With RPBE//rev-vdW-DF2, we obtain for NCCN_ad → 2 CN_ad on Ru(0001) (remark: not checked against measurements) a ΔEr (each adsorbed species calculated separately) of -0.93 eV.